## CoSi₂ in Fm3̄m, cubic, vacancy-mediated migration of indium, substituting for Si, as a complex with a vacant Si site
RPBE on r2SCAN geometries results
remark: not checked against measurements; may not be converged with the cell's size; the host rearranges differently round the pair and the lone vacancy
solute-vacancy binding energy (positive if they attract): 0.56 eV

## amorphous indium gallium zinc oxide with an atomic ratio of In:Ga:Zn = 3:2:1, O atom (bonded to 3 In and 1 Zn; 3.88 Å from the defect) at an O vacancy holding one H (charge +1; as H on metal; the missing O was bonded to 2 In and 1 Ga; nearest metals Ga at 1.8 Å, In at 2.2 Å, In at 2.3 Å, In at 3.6 Å and Ga at 3.7 Å)
r2SCAN results
remark: not checked against measurements; a learned potential made the glass; without the cell's charged background, about 0.2 eV higher per unit of positive charge; with the core hole its sign may differ
initial-state O 1s binding-energy shift (relative to its element's mean in the defect-free film): 0.16 eV
initial-state O 1s binding-energy shift (relative to the same atom without the defect): 0.04 eV

## (0001)-oriented α-Al₂O₃ with its surface hydroxylated to 15.3 bridging OH per nm², C atom (in C4H10O2Si; bonded to 2 H, O and C; one of 2 alike) of the adsorbed product of the step O-H* + O-Si(OEt)3* → (O)2Si(OEt)2* + EtOH (earlier: Si(OEt)4 binds at O-H and loses OEt as EtOH), at a coverage of 0.73/nm²
r2SCAN ΔSCF on r2SCAN+rVV10 geometries results
remark: not checked against measurements; the product may have lower forms
core-level C 1s binding-energy shift (relative to C bonded to 2 H, O and C in gaseous Si(OEt)4): -0.86 eV
initial-state part of the C 1s shift (relative to C bonded to 2 H, O and C in gaseous Si(OEt)4): -0.07 eV
final-state (screening) part of the C 1s shift (relative to C bonded to 2 H, O and C in gaseous Si(OEt)4): -0.79 eV

## BaTiO₃ (perovskite, 8 f.u.) with In-for-Ti substitution (×1) and interstitial H (×1), lowest-energy configuration found, zero stress, space group P1
PBEsol results
remark: not checked against measurements
lowest zone-center optical phonon (41-atom cell, no LO-TO splitting): 87 cm-1
highest zone-center optical phonon (41-atom cell, no LO-TO splitting): 3081 cm-1

## bare Ti(0001), C atom (in C4MoO4; bonded to O and Mo) of reacted Mo(CO)6 (split into C4MoO4 (on Ti), C (on Ti), O (on Ti) and CO (on Ti)), coverage 0.84 per nm²
RPBE ΔSCF on r2SCAN+rVV10 geometries results
remark: its lab check passed, but had no case like this; other products may be lower
core-level C 1s binding energy (from the Fermi level, calibrated to one measured line): 285.30 eV

## gas-phase reaction Nb(CH₃O)₅ + N₂H₄ → Nb(NH₂NH)(CH₃O)₄ + CH₃OH
ωB97M-V//ωB97X-D3(BJ) results
Eckart tunneling factor at the highest transition state (100 °C): 1
Eckart tunneling factor at the highest transition state (200 °C): 1
Eckart tunneling factor at the highest transition state (300 °C): 1
Eckart tunneling factor at the highest transition state (400 °C): 1

## RuAl in Pm3̄m, cubic, ruthenium vacancy diffusion, self-diffusion, element-rich limits from the pure elements or the onset of spontaneous vacancy formation, other compounds neglected
optB86b-vdW on r2SCAN geometries results
remark: the same calculation in r2SCAN missed its lab check; diffusion in real samples may be far faster
activation energy of diffusion with equilibrium vacancies (Ru-rich): 3.81 eV
activation energy of diffusion with equilibrium vacancies (Al-rich): 2.55 eV

## fourth transition state in the aqueous cleavage of the Si-Si bond of Si(SiH3)F2-SiH3 (a cluster model of silicon) by HF2⁻, 6 further explicit waters, etchant at 1 mol/L, associative path; at this point: 2 H transfers
ωB97M-V/SMD//B3LYP-D4 results
intrinsic atomic orbital charge on the central Si: 1.67 e
intrinsic atomic orbital charge on the leaving Si: -0.22 e

## diamond-cubic Ge, Re(Ge), most favourable atomic arrangement for each defect charge
HSE06 results
remark: a charge isn't stable at this strain
change in formation energy at +2% biaxial strain in the (001) plane in the most favourable orientation (charge 0): -27 meV

## reaction N2H4* → 2 NH2* on Ru(0001) precovered with 1.3 dmbd per nm², 1.59 nm² cell, dmbd: 2,3-dimethylbutadiene
RPBE//rev-vdW-DF2 results
remark: any barrier to entering the layer is left out
energy of the transition state relative to the gas-phase reactant: -0.11 eV

## β-phase Ga₂O₃ (C2/m) at a doping level of 3.2×10²¹ cm⁻³ (V substituting for 8.33% of the Ga atoms), dopants: neutral and periodic, site neighbors: 6 O, lattice: undoped r2SCAN, SOC: off
TASK on r2SCAN geometries results
remark: not checked against measurements
share of the conduction band edge on V: 1.2 %
spin splitting of the conduction band edge (minority minus majority): 0.044 eV

## silicon adatom on nickel (100)
r2SCAN+rVV10 results
remark: this method missed its lab check on barriers
hopping diffusion barrier in the easiest direction: 1.034 eV
barrier for exchange with a surface atom: 0.918 eV

## bare Rh(111) surface, ordered monolayer of the thiol C11H24OS (R-SH → RS* + ½ H2, R = 11-hydroxyundecyl), molecules packed at 5.36 per nm², 1 to a cell
rev-vdW-DF2 results
remark: not checked against measurements
reaction energy per molecule (from the uncoated surface and the gas, negative if favourable): -2.73 eV
reaction energy per area (from the uncoated surface and the gas, negative if favourable): -14.7 eV/nm²
work function of the uncoated surface: 5.46 eV

## monoclinic (P21/c) ZrO2 with Sr on 3.12% of the cation sites and Nb on 6.25% of the cation sites, stress-free, one quasi-random Zr29Nb2SrO64 cell
r2SCAN results
remark: not checked against measurements
theoretical band gap (counting any defect levels): 3.52 eV

## β-Si₃N₄(0001) surface with 6.0 NH₂/nm² and 6.0 NH/nm², reaction N-H* + V(NMe2)4 → N-V(NMe2)3* + HNMe2 (first ligand exchange), lateral cell area of 1.50 nm²
transition-state theory on HSE06-D3(BJ)//r2SCAN+rVV10 results
remark: r2SCAN+rVV10 missed its lab check on barriers
log10 of the rate constant of crossing the barrier in s⁻¹ (from the adsorbed state, 100 °C): -6.0
log10 of the rate constant of crossing the barrier in s⁻¹ (from the adsorbed state, 200 °C): -2.1
log10 of the rate constant of crossing the barrier in s⁻¹ (from the adsorbed state, 300 °C): 0.4
log10 of the rate constant of crossing the barrier in s⁻¹ (from the adsorbed state, 400 °C): 2.2

## α-cristobalite SiO₂(101) with a single-silanol density of 4.9 nm⁻², band of the Mo-N stretch of N bonded to two C and Mo (one mode per cell) at the reacting site after the step O-H* + Mo(NtBu)2(NMe2)2 → O-Mo(NtBu)2(NMe2)* + HNMe2, A_cell = 1.6 nm²
rev-vdW-DF2 results
remark: the product may have lower forms
mean length of the stretching bonds: 1.946 Å